{"formula": "free-standing (010) slab of polar orthorhombic (Pca21) HfO₂ with 6 cation layers", "case": "polar axis c, 2×1 cell, bare, doped with 2 N for O and 1 O vacancy per 53 Å² cell, dopants in the outermost cation layer at the face with the higher vacuum level before doping", "xc": "PBEsol on r²SCAN+rVV10 geometries", "remark": "the same calculation in r2SCAN+rVV10 missed its lab check; the doped film is only metastable with the dopants in the middle; includes a rearrangement of a face with the dopants in the middle", "dopant segregation energy ΔE_seg from the middle of the film (negative when favoured) [eV per N]": -0.094}
{"formula": "free-standing (001) slab of antipolar orthorhombic (Pbca) Hf₀.₅Zr₀.₅O₂ with 6 cation layers", "case": "indexed on a 10.0 × 5.2 × 5.1 Å cell, Hf and Zr in alternate planes, bare, doped with 2 N for O and 1 O vacancy per 53 Å² cell, dopants in the second cation layer", "xc": "one-shot HSE06 on r²SCAN+rVV10 orbitals and geometries", "remark": "the same calculation in r2SCAN+rVV10 missed its lab check; includes a lasting rearrangement of the host; includes a move of the O vacancy to the surface; the doped film is only metastable with the dopants in the middle; includes a lasting rearrangement of the host with the dopants in the middle; includes a rearrangement of a face with the dopants in the middle", "dopant segregation energy ΔE_seg from the middle of the film (negative when favoured) [eV per N]": -0.309}
{"formula": "isolated slab of 6 cation layers cleaved from bulk rutile TiO₂ (P42/mnm) along the (110) plane", "case": "2×1 cell, bare, doped with 2 N for O and 1 O vacancy per 38 Å² cell, dopants in the second cation layer", "xc": "one-shot HSE06 on r²SCAN+rVV10 orbitals and geometries", "remark": "the same calculation in r2SCAN+rVV10 missed its lab check", "dopant segregation energy ΔE_seg from the middle of the film (negative when favoured) [eV per N]": -0.020}
{"formula": "m-ZrO₂ (1̄11) slab in vacuum (P21/c, 6 cation layers)", "case": "with 2 H2O taken up on each face, doped with 2 N for O and 1 O vacancy per 44 Å² cell, dopants in the second cation layer", "xc": "PBEsol on r²SCAN+rVV10 geometries", "remark": "the same calculation in r2SCAN+rVV10 missed its lab check", "dopant segregation energy ΔE_seg from the middle of the film (negative when favoured) [eV per N]": -0.041}